Computed values

DFT (PBE) predicts that Ta3Mo3N4 (space group P4mm) has a minimum optical phonon frequency ω_min at the Γ point (imaginary modes negative) of 74.20 cm-1.
DFT-LDA gives wurtzite AlN (space group P63mc) a minimum optical phonon frequency ω_min at the Γ point (imaginary modes negative) of 238.8 cm-1, an average high-frequency dielectric constant of 4.476, a polarization-averaged long-wavelength refractive index of 2.116 and a birefringence (ne − no) of 0.052. In experiments on it, the electronic permittivity is 4.6 and the refractive index is 2.2.
PW91 predicts that GeSb2S4 (space group I-4m2) has a minimum optical phonon frequency ω_min at the Γ point (imaginary modes negative) of -163.6 cm-1.
PET-OMat-S (machine-learned potential) predicts that ordered Si0.5Ge0.5 (space group P3m1) (+0.75% uniaxial strain along [0001]) has a minimum optical phonon frequency ω_min at the Γ point (imaginary modes negative) of 47.24 cm-1.
MACE-MPA-0 (machine-learned potential) predicts that InAlO3 (space group Cm) has a minimum optical phonon frequency ω_min at the Γ point (imaginary modes negative) of 75.20 cm-1.
PET-OMat-S (machine-learned potential) gives ordered Hg0.4Cd0.6S0.4Se0.6 (space group R3m) a minimum optical phonon frequency ω_min at the Γ point (imaginary modes negative) of 20.61 cm-1.
MACE-MPA-0 (machine-learned potential) gives TiHf3C3N (space group R3m) a minimum optical phonon frequency ω_min at the Γ point (imaginary modes negative) of 89.98 cm-1.
r2SCAN meta-GGA gives alpha2-Ti3Ga (+0.75% uniaxial strain along [11-20]) a minimum optical phonon frequency ω_min at the Γ point (imaginary modes negative) of 140.9 cm-1.
DFT (PBEsol) predicts that MgZnO2 (space group P4/mmm) (-1.5% biaxial strain in the (001) plane) has a minimum optical phonon frequency ω_min at the Γ point (imaginary modes negative) of 189.6 cm-1, an average high-frequency dielectric constant of 4.225, a polarization-averaged long-wavelength refractive index of 2.055 and a birefringence (ne − no) of 0.017.
GFN1-xTB (tight binding) gives GaAs (space group R-3m) a minimum optical phonon frequency ω_min at the Γ point (imaginary modes negative) of 42.29 cm-1.
DFT (PBEsol) gives CuPt-ordered GaP0.5As0.5 (-1.5% biaxial strain in the (11-20) plane) a minimum optical phonon frequency ω_min at the Γ point (imaginary modes negative) of 63.38 cm-1.
PET-OMat-S (machine-learned potential) gives K3BaSe2Br (space group P4/mmm) a minimum optical phonon frequency ω_min at the Γ point (imaginary modes negative) of -29.31 cm-1.